Calculated properties

Task: estimate the LAK on r2SCAN geometries result for a Ga atom (with a share of the trapped electrons; neighbours O at 1.81 and 1.94 Å; H at 1.82 Å; nearest metal In at 2.61 Å; 1.72 Å from the defect) at an O vacancy holding one H (charge -1; as H on metal; the missing O was bonded to 2 Ga and 1 Zn; nearest metals Ga at 1.7 Å, Ga at 1.8 Å, Zn at 3.1 Å, Zn at 3.3 Å and In at 3.4 Å) in low-density amorphous InGaZnO4 (5.24 g/cm³) (remark: such values missed their lab check; a learned potential made the glass; metals trap two of the electrons, and in HSE06 such forms are almost never as stable as charge +1).
Answer: ⁷¹Ga NMR quadrupolar coupling parameter C_Q -34.2 MHz and asymmetry parameter of the nuclear quadrupole interaction 0.80